Computed values

Fe$_5$Co$_4$Ge (R-3m)
functional: GGA-PBEsol
phonon-limited resistivity at 300 K along the best direction: 4.80 μΩ cm
mean spin polarisation of a current that phonons alone scatter: 89 %
size of the mean spin polarisation of a current that phonons alone scatter: 89 %
largest spin polarisation along any direction of a current that phonons alone scatter: 96 %

YMgAg (P-62m)
functional: r²SCAN
phonon-limited resistivity at 300 K along the best direction: 22.95 μΩ cm